Calculated properties

Ba3Sr4O7 (Immm) was studied in DFT (r2SCAN), where its low-frequency dielectric constant equals 36.6.
Within DFT (r2SCAN), RbAg3Se2 (C2/m) is found to have a maximum phonon frequency of 180 cm^-1, a highest long-wavelength LO phonon frequency ωLO of 171 cm^-1, an average phonon frequency of 88 cm^-1, an equivalent Debye temperature for the first phonon frequency moment of 170 K, a widest phononic band gap of 0 cm^-1 and a ZPE of 16.4 meV atom⁻¹.
half-Heusler HoNiBi was studied in DFT (r2SCAN), where its root-mean-square displacement of Ho along one axis at 0 K equals 0.032 angstrom, its root-mean-square displacement of Ni along one axis at 0 K equals 0.044 angstrom and its root-mean-square displacement of Bi along one axis at 0 K equals 0.030 angstrom.
Within r2SCAN and PBEsol+U, AuGaCr4S8 (F-43m) is found to have a highest longitudinal-optic (LO) polar mode frequency of 382 cm^-1.
Within r2SCAN + SOC, NiPdSi (P-62m) (remark: The undoped crystal's own electrons and holes change the coefficient by 10 μV/K or more up to 10²¹ per cm³ at 300 K, up to 10²¹ at 600 K and up to 10²¹ at 900 K, and the second set's often at heavier doping and lower temperature too. Those values hang on the overlap, and on giving electrons and holes the same relaxation time) is found to have a thermopower of the undoped material at 300 K assuming DOS-proportional scattering of 0 μV K⁻¹, a thermopower of the undoped material at 600 K assuming DOS-proportional scattering of -5 μV K⁻¹ and a thermopower of the undoped material at 900 K assuming DOS-proportional scattering of -17 μV K⁻¹.
Within DFT (r2SCAN), LaRhIr (Imma) is found to have a plasma frequency ωp of 3.1 eV, a root-mean-square Fermi velocity of 0.43 ×10⁶ m/s, a N_↑(EF) + N_↓(EF) of 0.38 per eV per atom, an Eliashberg coupling constant λ of 0.31, a transport electron-phonon coupling constant of 0.32 and a median phonon energy weighted by α_tr²F(ω)/ω of 12 meV.
potassium dititanate (K2Ti2O5) (C2/m) was studied in DFT (r2SCAN), where its dNN(Ti–O) equals 1.71 angstrom and its dNN(K–O) equals 2.70 angstrom.
Na3NpO4 (Fmmm) was studied in DFT (r2SCAN), where its root mean square displacement (RMSD) of Na along the crystallographic a axis at 298 K equals 0.102 angstrom, its rms displacement of Na along the b axis at 298 K equals 0.190 angstrom, its square root of the c-axis mean-square displacement (MSD) of Na at 298 K equals 0.102 angstrom, its root mean square displacement (RMSD) of Np along the crystallographic a axis at 298 K equals 0.064 angstrom, its rms displacement of Np along the b axis at 298 K equals 0.077 angstrom and its square root of the c-axis mean-square displacement (MSD) of Np at 298 K equals 0.059 angstrom.
BaLa2Ta2N6 (I4/mmm) (at 300 K) was studied in DFT (r2SCAN), where its median group velocity of heat-carrying phonons along the direction of lowest thermal conductivity equals 1.7 km s⁻¹ and its median lifetime of heat-carrying phonons along the direction of lowest thermal conductivity equals 14 ps.
Ba3Fe3TaSi2O14 (P321) was studied in r2SCAN+U, where its ΔE_hull equals 0.0 meV atom⁻¹, its mass density equals 5.16 g/cm3 and its formation energy per atom including spin-orbit coupling equals -2.819 eV/atom.
ZrRhP (Pnma) was studied in DFT (r2SCAN), where its root mean square displacement (RMSD) of P along the crystallographic a axis at 298 K equals 0.064 angstrom, its rms displacement of P along the b axis at 298 K equals 0.060 angstrom and its square root of the c-axis mean-square displacement (MSD) of P at 298 K equals 0.064 angstrom.
Ba2PrNbO6 (R-3) was studied in DFT (r2SCAN), where its dNN(Nb–O) equals 2.00 angstrom, its dNN(Pr–O) equals 2.37 angstrom and its dNN(Ba–O) equals 2.72 angstrom.
chalcopyrite zinc tin phosphide (I-42d) was studied in DFT (r2SCAN), where its square root of the 1D mean-square displacement of P at 0 K equals 4.8 pm, its square root of the 1D mean-square displacement of P at 300 K equals 8.6 pm, its square root of the 1D mean-square displacement of Zn at 0 K equals 4.7 pm, its square root of the 1D mean-square displacement of Zn at 300 K equals 9.9 pm, its square root of the 1D mean-square displacement of Sn at 0 K equals 3.7 pm and its square root of the 1D mean-square displacement of Sn at 300 K equals 8.5 pm.
Ag2CdSiTe2Se2 (Fmm2) was studied in HSE06 + SOC, where its S (undoped, 600 K) equals -448 μV K⁻¹ and its S (undoped, 900 K) equals -298 μV K⁻¹.
Within hybrid DFT (HSE06), Na2Ti4O9 (C2/m) is found to have a high-frequency dielectric constant ε∞ of 3.87, an index of refraction of 1.97, a Δn of 0.245, a normal-incidence reflectivity from ε∞ of 0.106 and an electronic part of the polarisability (αel) of 21.5 Å³ per formula unit.
Within DFT (r2SCAN), HfH2S (R3m) is found to have a root-mean-square displacement of Hf along one axis at 298 K of 0.057 angstrom, a root-mean-square displacement of H along one axis at 298 K of 0.134 angstrom and a root-mean-square displacement of S along one axis at 298 K of 0.066 angstrom.